Q: What does HSE give for Pt2AuCu (P4/mmm) (remark: doubtful: it includes the strain energy of another functional's geometry)?
A: The enthalpy of formation is -0.06 eV atom⁻¹.

Q: What does r2SCAN+SOC give for SrLiAs (P-6m2)?
A: The enthalpy of formation is -1.13 eV atom⁻¹.

Q: What does PET-OMat-S (machine-learned potential) give for PtAu2Zn (P4mm)?
A: The enthalpy of formation is -0.22 eV atom⁻¹.

Task: estimate the PET-MAD-S 1.6 (machine-learned potential) result for ordered Ga0.6Al0.4N (Imm2).
Answer: enthalpy of formation -1.06 eV atom⁻¹

Task: estimate the LAK result for Sc2CAs (P63/mmc).
Answer: enthalpy of formation -0.88 eV atom⁻¹

Q: What does GGA-PBEsol give for SrMgAu2Al2 (P-3m1)?
A: The enthalpy of formation is -0.60 eV atom⁻¹.

Q: What does r2SCAN+rVV10 give for WHf3Se8 (P-6m2)?
A: The enthalpy of formation is -1.11 eV atom⁻¹.

Q: What does PBEsol+D3(BJ) give for CuSn (P2/m)?
A: The enthalpy of formation is 0.11 eV atom⁻¹.

Task: estimate the DFT-LDA result for BeZn5S3Te3 (P3m1) (remark: doubtful: it includes the strain energy of another functional's geometry).
Answer: enthalpy of formation -0.57 eV atom⁻¹

Task: estimate the r²SCAN result for PdCuMg2 (P4/mmm).
Answer: enthalpy of formation -0.39 eV atom⁻¹

Q: What does optB88-vdW give for LaInSe3 (Pnma) (remark: doubtful: it includes the strain energy of another functional's geometry)?
A: The enthalpy of formation is -1.28 eV atom⁻¹.

Task: estimate the r2SCAN+D3(BJ) result for ordered ZnSn0.5Ge0.5Bi2 (I-4) (remark: doubtful: it includes the strain energy of another functional's geometry).
Answer: enthalpy of formation 0.13 eV atom⁻¹

Task: estimate the optPBE-vdW result for HgZn5Te6 (C222).
Answer: enthalpy of formation -0.40 eV atom⁻¹

Task: estimate the SevenNet-0 (machine-learned potential) result for ordered W0.75Mo0.25 (Pmm2).
Answer: enthalpy of formation -0.08 eV atom⁻¹

Q: What does r2SCAN+D3(BJ) give for CsH2I (Pmmn) (remark: doubtful: it includes the strain energy of another functional's geometry)?
A: The enthalpy of formation is -0.98 eV atom⁻¹.

Q: What does r2SCAN+SOC give for SrAu2CuSn (I-4m2)?
A: The enthalpy of formation is -0.47 eV atom⁻¹.

Q: What does HSE give for Cs2SiP2 (Ibam)?
A: The enthalpy of formation is -0.55 eV atom⁻¹.

Q: What does r²SCAN give for CdRhNiSn (F-43m)?
A: The enthalpy of formation is -0.17 eV atom⁻¹.

Q: What does r²SCAN give for ordered Ge0.25Sn0.125Si0.625 (Cm)?
A: The enthalpy of formation is 0.18 eV atom⁻¹.

Task: estimate the rVV10 result for TaPt2SSe5 (P3m1).
Answer: enthalpy of formation -0.47 eV atom⁻¹

Task: estimate the r²SCAN result for lutetium vanadate (Cmcm).
Answer: enthalpy of formation -3.18 eV atom⁻¹

Q: What does MACE-MPA-0 (machine-learned potential) give for YZr3 (Pmm2)?
A: The enthalpy of formation is 0.06 eV atom⁻¹.

Q: What does DFT-LDA give for MgAl2Se4 (I-42m) (remark: doubtful: it includes the strain energy of another functional's geometry)?
A: The enthalpy of formation is -0.94 eV atom⁻¹.

Task: estimate the OFR2 result for InB3Sb4 (Cm) (remark: doubtful: it includes the strain energy of another functional's geometry).
Answer: enthalpy of formation 0.37 eV atom⁻¹

Q: What does r²SCAN give for K3BAs2 (C2/c)?
A: The enthalpy of formation is -0.51 eV atom⁻¹.

Q: What does r²SCAN give for ZrTaIr6 (P4/mmm)?
A: The enthalpy of formation is -0.79 eV atom⁻¹.

Q: What does GGA-PBEsol give for ordered IrAsTe0.25Se0.75 (R3)?
A: The enthalpy of formation is -0.50 eV atom⁻¹.

Q: What does r²SCAN give for RbCdP (P4/nmm)?
A: The enthalpy of formation is -0.45 eV atom⁻¹.

Q: What does r²SCAN give for FeNiCu2 (P4mm)?
A: The enthalpy of formation is 0.03 eV atom⁻¹.

Q: What does GGA-PBEsol give for Hf2TiRh3 (P4/mmm)?
A: The enthalpy of formation is -0.79 eV atom⁻¹.

Task: estimate the r2SCAN+D3(BJ) result for ordered InAs0.8Sb0.2 (Imm2).
Answer: enthalpy of formation -0.33 eV atom⁻¹

Q: What does r2SCAN-L give for YSc3Al4Si4 (Cm)?
A: The enthalpy of formation is -0.57 eV atom⁻¹.